Simulation summary

compound  space group  case  functional  theoretical band gap [eV]
SrMg₄ (110)  #87  slab thickness = 5.1 Å  HSE06  0.0